Computed values

r²SCAN gives B2Fe in Pnma, No. 62 a crystallographic density D_x of 6.07 g/cm^3, a signed distance to the hull of all other phases (positive above) of 40 meV atom⁻¹ and an E_coh of 5.80 eV atom⁻¹.